Relaxed structures from a DFT study of NH3 adsorbed on Rh(111) precovered with 9.9 CO per nm²

They can include metastable forms and reference structures, such as a clean host or a free molecule. Learned potentials proposed many of the starting structures, and made any amorphous part.

A slab (C10H3NO10Rh64), relaxed in rev-vdW-DF2 with the first 32 atoms held:
88
Lattice="10.7803 0 0 -5.3901 9.336 0 0 0 22.5" pbc="T T F"
Rh 0 1.556 6
Rh 2.695 1.556 6
Rh 5.39 1.556 6
Rh 8.085 1.556 6
Rh -1.347 3.89 6
Rh 1.347 3.89 6
Rh 4.043 3.89 6
Rh 6.738 3.89 6
Rh -2.695 6.224 6
Rh 0 6.224 6
Rh 2.695 6.224 6
Rh 5.39 6.224 6
Rh -4.043 8.558 6
Rh -1.348 8.558 6
Rh 1.348 8.558 6
Rh 4.043 8.558 6
Rh 1.347 0.778 8.2
Rh 4.043 0.778 8.2
Rh 6.738 0.778 8.2
Rh 9.433 0.778 8.2
Rh 0 3.112 8.2
Rh 2.695 3.112 8.2
Rh 5.39 3.112 8.2
Rh 8.085 3.112 8.2
Rh -1.347 5.446 8.2
Rh 1.347 5.446 8.2
Rh 4.043 5.446 8.2
Rh 6.738 5.446 8.2
Rh -2.695 7.78 8.2
Rh 0 7.78 8.2
Rh 2.695 7.78 8.2
Rh 5.39 7.78 8.2
Rh 2.691 0.011 10.392
Rh 5.382 0 10.365
Rh 8.082 0.002 10.362
Rh 10.768 -0.001 10.363
Rh 1.36 2.326 10.386
Rh 4.028 2.329 10.386
Rh 6.745 2.333 10.355
Rh 9.426 2.337 10.357
Rh -0.007 4.675 10.377
Rh 2.685 4.683 10.36
Rh 5.388 4.677 10.378
Rh 8.075 4.68 10.365
Rh -1.345 6.997 10.376
Rh 1.342 7.005 10.379
Rh 4.044 7.001 10.379
Rh 6.729 6.998 10.38
Rh 8.079 1.561 12.487
Rh -0.012 1.565 12.629
Rh 5.401 1.564 12.629
Rh 1.338 3.872 12.621
Rh 4.048 3.876 12.617
Rh -2.697 6.232 12.649
Rh 0.009 6.227 12.645
Rh 2.694 6.205 12.595
Rh -4.041 8.56 12.616
Rh -1.355 8.56 12.619
Rh 2.691 1.555 12.666
Rh -1.357 3.871 12.677
Rh 6.742 3.868 12.66
Rh 5.374 6.229 12.666
Rh 1.36 8.569 12.707
Rh 4.022 8.572 12.695
C 2.688 4.647 14.019
C 0.011 0.053 14.065
C 5.377 0.061 14.069
C -0.084 3.102 14.089
C 5.439 3.111 14.08
C 8.079 4.593 14.101
C -2.714 7.744 14.069
C 2.692 8.231 14.2
C 0.035 6.265 14.501
C 5.331 6.259 14.52
N 2.685 1.569 14.813
O 0.079 0.067 15.245
O 5.303 0.075 15.25
H 2.666 0.616 15.198
H 3.521 2.032 15.193
H 1.867 2.061 15.193
O 2.69 4.673 15.204
O 0.006 3.084 15.269
O 5.361 3.094 15.261
O 8.07 4.637 15.278
O -2.711 7.814 15.251
O 2.696 8.118 15.366
O 0.05 6.284 15.647
O 5.313 6.276 15.666

A slab (C10H3NO10Rh64), relaxed in rev-vdW-DF2 with the first 32 atoms held:
88
Lattice="10.7803 0 0 -5.3901 9.336 0 0 0 22.5" pbc="T T F"
Rh 0 1.556 6
Rh 2.695 1.556 6
Rh 5.39 1.556 6
Rh 8.085 1.556 6
Rh -1.347 3.89 6
Rh 1.347 3.89 6
Rh 4.043 3.89 6
Rh 6.738 3.89 6
Rh -2.695 6.224 6
Rh 0 6.224 6
Rh 2.695 6.224 6
Rh 5.39 6.224 6
Rh -4.043 8.558 6
Rh -1.348 8.558 6
Rh 1.348 8.558 6
Rh 4.043 8.558 6
Rh 1.347 0.778 8.2
Rh 4.043 0.778 8.2
Rh 6.738 0.778 8.2
Rh 9.433 0.778 8.2
Rh 0 3.112 8.2
Rh 2.695 3.112 8.2
Rh 5.39 3.112 8.2
Rh 8.085 3.112 8.2
Rh -1.347 5.446 8.2
Rh 1.347 5.446 8.2
Rh 4.043 5.446 8.2
Rh 6.738 5.446 8.2
Rh -2.695 7.78 8.2
Rh 0 7.78 8.2
Rh 2.695 7.78 8.2
Rh 5.39 7.78 8.2
Rh 2.684 0.003 10.381
Rh -1.35 2.339 10.357
Rh 1.342 2.337 10.364
Rh 4.035 2.342 10.381
Rh 6.722 2.345 10.363
Rh -2.692 4.666 10.361
Rh -0.005 4.668 10.357
Rh 2.698 4.665 10.374
Rh 5.383 4.669 10.38
Rh -1.365 7.01 10.363
Rh 1.341 7.017 10.386
Rh 4.039 7.004 10.363
Rh 6.733 7.008 10.38
Rh -5.386 9.335 10.374
Rh 0.009 9.331 10.39
Rh 2.679 9.335 10.386
Rh -1.351 3.892 12.489
Rh 2.697 1.555 12.648
Rh 5.387 1.551 12.619
Rh 8.093 1.563 12.643
Rh -0.002 6.214 12.644
Rh 2.678 6.225 12.613
Rh 5.374 6.233 12.603
Rh -1.345 8.563 12.619
Rh 4.033 8.572 12.613
Rh -0.018 1.57 12.663
Rh 1.326 3.899 12.664
Rh 4.045 3.9 12.662
Rh 6.755 3.9 12.681
Rh -2.695 6.204 12.682
Rh -4.05 8.551 12.662
Rh 1.342 8.561 12.654
C 4.014 7.019 14.017
C 3.999 0.804 14.069
C 9.433 0.895 14.09
C 6.775 2.314 14.069
C 1.289 2.368 14.094
C 1.245 5.387 14.091
C -1.312 6.979 14.069
C 7.029 5.278 14.171
C 4.063 3.922 14.516
C -4.06 8.524 14.516
N 1.346 8.559 14.804
O 6.741 2.259 15.25
O -1.281 7.036 15.25
O 4.017 7.017 15.202
H 1.35 7.604 15.185
H 0.517 9.031 15.188
H 2.17 9.042 15.185
O 4.058 0.769 15.251
O 9.39 0.81 15.27
O 1.319 2.35 15.271
O 6.924 5.338 15.336
O 1.298 5.467 15.27
O 4.075 3.928 15.662
O -4.06 8.51 15.662

A slab (C10H3NO10Rh64), relaxed in rev-vdW-DF2 with the first 32 atoms held:
88
Lattice="10.7803 0 0 -5.3901 9.336 0 0 0 22.5" pbc="T T F"
Rh 0 1.556 6
Rh 2.695 1.556 6
Rh 5.39 1.556 6
Rh 8.085 1.556 6
Rh -1.347 3.89 6
Rh 1.347 3.89 6
Rh 4.043 3.89 6
Rh 6.738 3.89 6
Rh -2.695 6.224 6
Rh 0 6.224 6
Rh 2.695 6.224 6
Rh 5.39 6.224 6
Rh -4.043 8.558 6
Rh -1.348 8.558 6
Rh 1.348 8.558 6
Rh 4.043 8.558 6
Rh 1.347 0.778 8.2
Rh 4.043 0.778 8.2
Rh 6.738 0.778 8.2
Rh 9.433 0.778 8.2
Rh 0 3.112 8.2
Rh 2.695 3.112 8.2
Rh 5.39 3.112 8.2
Rh 8.085 3.112 8.2
Rh -1.347 5.446 8.2
Rh 1.347 5.446 8.2
Rh 4.043 5.446 8.2
Rh 6.738 5.446 8.2
Rh -2.695 7.78 8.2
Rh 0 7.78 8.2
Rh 2.695 7.78 8.2
Rh 5.39 7.78 8.2
Rh 2.69 0.018 10.379
Rh 5.383 0.004 10.352
Rh 8.08 0.006 10.378
Rh 10.766 0.004 10.354
Rh 1.357 2.332 10.388
Rh 4.029 2.336 10.386
Rh 6.744 2.333 10.372
Rh 9.421 2.336 10.373
Rh -0.003 4.673 10.379
Rh 2.686 4.679 10.356
Rh 5.384 4.675 10.378
Rh 8.074 4.675 10.356
Rh -1.341 6.995 10.367
Rh 1.343 7.001 10.384
Rh 4.044 6.999 10.383
Rh 6.727 6.997 10.367
Rh 0.005 1.565 12.619
Rh 5.383 1.567 12.62
Rh -1.342 3.885 12.65
Rh 1.345 3.884 12.624
Rh 4.036 3.889 12.622
Rh 6.723 3.881 12.65
Rh -2.701 6.232 12.582
Rh 2.694 6.23 12.647
Rh -4.032 8.554 12.562
Rh -1.368 8.558 12.569
Rh 4.035 8.553 12.649
Rh 2.693 1.524 12.653
Rh 8.082 1.554 12.656
Rh -0.034 6.244 12.662
Rh 5.416 6.24 12.671
Rh 1.348 8.556 12.651
C 0.037 0.014 14.005
C 5.344 0.016 14.008
C 8.078 4.658 14.037
C -0.02 3.13 14.066
C 5.38 3.135 14.068
C 2.685 4.652 14.053
C 2.679 7.777 14.101
C 8.074 1.549 14.511
C -0.099 6.285 14.513
C 5.466 6.283 14.522
N 2.685 1.513 14.797
H 2.692 0.549 15.149
H 1.851 1.972 15.186
H 3.51 1.985 15.19
O 0.031 3.093 15.25
O 2.686 4.624 15.236
O -2.701 4.763 15.214
O -5.231 9.314 15.186
O -0.165 9.318 15.189
O 5.33 3.096 15.252
O 2.681 7.78 15.279
O 8.073 1.546 15.658
O -0.123 6.303 15.66
O 5.487 6.301 15.668

A slab (C10H3NO10Rh64), relaxed in rev-vdW-DF2 with the first 32 atoms held:
88
Lattice="10.7803 0 0 -5.3901 9.336 0 0 0 22.5" pbc="T T F"
Rh 0 1.556 6
Rh 2.695 1.556 6
Rh 5.39 1.556 6
Rh 8.085 1.556 6
Rh -1.347 3.89 6
Rh 1.347 3.89 6
Rh 4.043 3.89 6
Rh 6.738 3.89 6
Rh -2.695 6.224 6
Rh 0 6.224 6
Rh 2.695 6.224 6
Rh 5.39 6.224 6
Rh -4.043 8.558 6
Rh -1.348 8.558 6
Rh 1.348 8.558 6
Rh 4.043 8.558 6
Rh 1.347 0.778 8.2
Rh 4.043 0.778 8.2
Rh 6.738 0.778 8.2
Rh 9.433 0.778 8.2
Rh 0 3.112 8.2
Rh 2.695 3.112 8.2
Rh 5.39 3.112 8.2
Rh 8.085 3.112 8.2
Rh -1.347 5.446 8.2
Rh 1.347 5.446 8.2
Rh 4.043 5.446 8.2
Rh 6.738 5.446 8.2
Rh -2.695 7.78 8.2
Rh 0 7.78 8.2
Rh 2.695 7.78 8.2
Rh 5.39 7.78 8.2
Rh 8.075 4.674 10.35
Rh 2.691 0.015 10.386
Rh 5.39 0 10.354
Rh 8.081 0.009 10.387
Rh 10.761 0.001 10.353
Rh 1.361 2.326 10.388
Rh 4.028 2.33 10.386
Rh 6.736 2.336 10.37
Rh 9.429 2.337 10.372
Rh -0.005 4.67 10.372
Rh 2.684 4.684 10.353
Rh 5.387 4.671 10.372
Rh -1.35 7.002 10.37
Rh 1.338 7.001 10.387
Rh 4.048 6.999 10.389
Rh 6.734 7.004 10.372
Rh 0.002 1.56 12.618
Rh 5.383 1.558 12.619
Rh -1.349 3.891 12.588
Rh 1.345 3.887 12.618
Rh 4.043 3.887 12.616
Rh 6.733 3.887 12.592
Rh -2.695 6.23 12.592
Rh 2.694 6.231 12.643
Rh -4.04 8.559 12.616
Rh -1.353 8.563 12.619
Rh 1.35 8.556 12.647
Rh 4.036 8.556 12.643
Rh 2.691 1.558 12.659
Rh 8.08 1.59 12.676
Rh -0.032 6.212 12.676
Rh 5.416 6.209 12.679
C 0.019 0.019 14.045
C -0.026 3.127 14.028
C 5.394 3.131 14.031
C 2.688 4.642 14.045
C -2.709 7.768 14.031
C 5.372 0.011 14.053
C 2.681 7.787 14.099
C 8.075 1.675 14.525
C -0.109 6.173 14.525
C 5.469 6.179 14.529
N 2.686 1.561 14.812
O 0.045 0.03 15.229
O 5.342 0.028 15.236
H 2.675 0.607 15.195
H 1.865 2.047 15.194
H 3.517 2.03 15.195
O -0.038 3.134 15.215
O 5.401 3.134 15.218
O 2.691 4.614 15.229
O -2.709 7.76 15.218
O 2.685 7.786 15.277
O 8.074 1.702 15.672
O -0.133 6.16 15.672
O 5.487 6.168 15.676
